According to HSE06, a tricopper silicide(1 1 1) slab (Pm-3m, #221) (6.2 Å slab) has a mean density of states in a window of roughly ±0.2 eV centred on EF of 0.221 states/eV per atom.